DFT results

- InGaZnO4 (space group P2/m), Ga on Zn's site next to interstitial O, Ga and Zn ordered in rows, charge -1, on the O site with 2 Ga at 1.89 to 1.90 Å and 2 Zn at 1.99 to 2.34 Å, atom: Zn with 6 O at 1.99 to 2.25 Å, 2.0 Å from the defect: PBEsol ΔSCF on r2SCAN geometries (remark: such values missed their lab check, which had only other elements) ΔE_B(Zn 2p) relative to the perfect crystal -0.75 eV